1. Li4Ca3O5 in R-3m, #166: r2SCAN net spin moment 0.0 μ_B/atom
2. TaAu2 in I4/mmm, #139: r²SCAN+rVV10 net spin moment 0.0 μ_B/atom
3. Sr2PtP2 in Immm, #71: r²SCAN+rVV10 computed E_gap 0.0 eV
4. NiVOSeBr in Pmmn, #59: r²SCAN, from the optical spectrum Drude plasma frequency 2.13 eV
5. CoGeTe in Pbca, #61, temperature: 600, doping: 21: r²SCAN with spin-orbit coupling electron transport effective mass at 600 K and a carrier density of 10²¹ cm⁻³ 1.08 m_e, power factor S²σ at optimal electron doping at 600 K for a relaxation time of 10 fs 16.4 μW/(cm K²), maximum n-type power factor along the best axis at 600 K (τ = 10 fs) 25.7 μW/(cm K²), conductivity mass for p-type doping of 10²¹ cm⁻³ at 600 K 1.53 m_e, maximum p-type power factor at 600 K (τ = 10 fs) 20.1 μW/(cm K²), doping-optimized p-type power factor along the most favorable axis at 600 K for a 10 fs scattering time 28.5 μW/(cm K²)
6. Sr2HfO4 in P4_2/ncm, #138: r2SCAN ρ 6.51 g cm⁻³, signed distance to the hull of all other phases (positive above) 11 meV/atom, E_coh per atom 6.49 eV atom⁻¹
7. CuGaGe2P4 in I-42m, #121: HSE06 computed direct gap Eg^dir 0.94 eV, ρ 4.29 g cm⁻³, signed distance to the hull of all other phases (positive above) 18 meV/atom
8. B4C(021) surface in Cm, #8: r2SCAN (remark: may be polar) surface formation energy 3.4 J m⁻²
9. InGaP2 in R3m, #160: HSE06 net spin moment 0.0 μ_B/atom
10. GaO in P4_2/m, #84: r2SCAN elastic shear modulus 31 GPa, Young's modulus (Y) 83 GPa
11. WTc4Si3 in I4/mcm, (111) surface: r2SCAN surface formation energy 2.4 J m⁻²
12. RbPaO3 in Pm-3m, #221: HSE06 computed E_gap 5.0 eV